Calculated properties

C16 FeZr2, without spin polarization by r2SCAN → calculated density 7.10 g/cm^3, E_coh 5.30 eV per atom, DOS at the Fermi level 0.791 per eV per atom